At the DFT (PBE) level, a Pb-for-Bi substitution (Pb_Bi) (site 2 of 2) in a sheet of Bi₂ScSbTe₆ (site fraction 1/4) (remark: doubtful: it includes the strain energy of another functional's geometry) shows a substitution energy of 0.19 eV.